Computed values

r2SCAN meta-GGA run on InGaZnO4 in a low-density amorphous state at 5.24 g/cm³, Ga atom (bonded to 5 O; 3.30 Å from the defect) at interstitial H (charge -1; as H on metal; nearest metals Ga at 1.6 Å, Zn at 1.8 Å, Ga at 3.0 Å, Zn at 3.2 Å and Ga at 3.3 Å) (remark: such values missed their lab check; a learned potential made the glass; usually not the lowest form at this charge) finished: quadrupole coupling C_Q of ⁷¹Ga = 13.0 MHz, field-gradient asymmetry η = 0.35